PBEsol+D3(BJ) run on monoclinic In3Se2S (Cm) finished: electron effective mass m* = 0.08 m_e
PBE run on trigonal Cd2SSe (P3m1) finished: mass per unit volume = 5.035 g cm⁻³, mean NN distance = 2.593 angstrom, lattice parameter a = 4.279 angstrom, c-axis length = 6.987 angstrom, average nearest-neighbor distance at the 4-coordinate Cd site = 2.621 angstrom
PBE run on monoclinic HfZrO4 (P2_1/c), +3.38% shear strain between [001] and [010] finished: hole effective mass m_h* harmonically averaged over directions = 1.894 m_e
PBE run on cubic Ti3CoSi8 (Pm-3m) finished: mass per unit volume = 3.562 g cm⁻³, mean NN distance = 2.340 angstrom, lattice parameter a = 5.840 angstrom, average nearest-neighbor distance at the 8-coordinate Ti site = 2.639 angstrom